Sr3Sb4 (Fdd2, no. 43) was studied in the study of doping limits (r2SCAN+rVV10, against HSE06's band edges), where its n-type doping limit below the conduction-band bottom equals -0.71 eV and its p-type doping limit above the valence-band top equals -0.27 eV.
Within the study of a defect (r2SCAN, against HSE06's band edges), a Ni-on-Si substitution (NiSi) in BaSiO3 (barium metasilicate) (P212121, no. 19) is found to have a defect's formation energy in mid-gap, under the growth that favours it of 1.14 eV.